First-principles data

[PET-OMat-S (machine-learned potential)] intermetallic WMoCr (P3m1, no. 156): compression modulus = 256 GPa
[DFT (PBEsol)] SnAgNaBeSe4 (I-4, no. 82): compression modulus = 47 GPa
[DFT (PBEsol)] SrGeOSe2 (P212121): compression modulus = 22 GPa
[PET-OMat-S (machine-learned potential)] HfZr2Ni4Ge2Si2 (Immm): compression modulus = 157 GPa
[DFT (PBEsol)] SnZnCs2TeSe3 (Cm, no. 8): compression modulus = 20 GPa
[N12] In3AgSb2Te2 (P-4m2, no. 115): compression modulus = 40 GPa
[DFT (PBEsol)] intermetallic Au6Ag5Sn (C2/m, no. 12): compression modulus = 138 GPa
[DFT (PBEsol)] RhPdNiAl (F-43m): compression modulus = 207 GPa
[PET-OMat-S (machine-learned potential)] Mn2Al3Cd9 (C2): compression modulus = 68 GPa
[DFT (PBEsol)] zinc metasilicate (Pnc2, no. 30): compression modulus = 222 GPa; vs measured: ZnSiO3 (ilmenite): bulk modulus = 216 GPa (K' assumed 4, static compression XRD)
[MACE-MPA-0 (machine-learned potential)] zirconium cobalt silicide ZrCoSi (P21/m, no. 11): compression modulus = 174 GPa
[SevenNet-0 (machine-learned potential)] Cu2SiO3 (Cmc21, no. 36): compression modulus = 54 GPa
[PET-OMAD-S (machine-learned potential)] ordered Hf0.5Ti0.5C (Pmmn, no. 59): compression modulus = 244 GPa
[PET-OMAD-S (machine-learned potential)] Ta2BP (P63/mmc, no. 194): compression modulus = 216 GPa
[DFT (PBEsol)] FeCoPt6 (Fm-3m): compression modulus = 259 GPa
[SevenNet-0 (machine-learned potential)] Cu3InSe4 (I-42m): compression modulus = 59 GPa
[PET-OMAD-S (machine-learned potential)] Mg5SrSe2S4 (C2, no. 5): compression modulus = 65 GPa
[EAM (force field)] FeCo4Pd5PtCu (Pm): compression modulus = 188 GPa
[PET-OMat-S (machine-learned potential)] Sc4SbTe3S (Cm, no. 8): compression modulus = 50 GPa
[MACE-MPA-0 (machine-learned potential)] cobalt zinc germanide Co2ZnGe (P4/mmm, no. 123): compression modulus = 181 GPa
[DFT (PBEsol)] Ti5GaSb2 (I4/mcm): compression modulus = 131 GPa
[HISS] hafnium tantalum carbide HfTa3C2 (P-3m1, no. 164): compression modulus = 256 GPa
[PET-OMat-S (machine-learned potential)] La5YIn6 (Immm): compression modulus = 48 GPa
[DFT (PBEsol)] intermetallic Ru2Ni2Cu (I4/mmm, no. 139): compression modulus = 250 GPa
[MACE-MPA-0 (machine-learned potential)] Ga6AsP4Sb (P1, no. 1): compression modulus = 63 GPa
[HSE06 hybrid DFT] CsIBr (Cm, no. 8): compression modulus = 6 GPa
[DFT (PBEsol)] NbWB (Cmcm): compression modulus = 296 GPa
[PET-OMAD-S (machine-learned potential)] intermetallic Pd2CuSn4 (R-3m, no. 166): compression modulus = 92 GPa
[DFT (PBEsol)] GaY8Se4S3 (R-3m, no. 166): compression modulus = 86 GPa
[r2SCAN meta-GGA] ordered HgGe0.5Si0.5P2 (I-4, no. 82): compression modulus = 80 GPa
[DFT (PBEsol)] gadolinium platinum germanide GdPt2Ge2 (P4/nmm, no. 129): compression modulus = 144 GPa
[SevenNet-0 (machine-learned potential)] titanium nickel platinum germanide Ti2NiPtGe2 (P-4m2, no. 115): compression modulus = 130 GPa